{"formula": "Ag2RhBr6", "sg": "P-31m", "case": "neutral O interstitial, 27-atom cell", "xc": "DFT (LDA)", "mean density of states in a window of roughly ±0.4 eV centred on EF [states/eV per atom]": 0.666}